Q: What does HSE06 give for a Ge dangling bond (backed by three Ge) with added H near the interface of nitrided GeO2 on Ge(001) (Ge side of interface 2, d = 0.9 Å) (remark: one site in one model; shallow levels aren't counted; a lower structure may be missing)?
A: The thermodynamically stable charge state across the entire band gap of Ge is 0.00 e.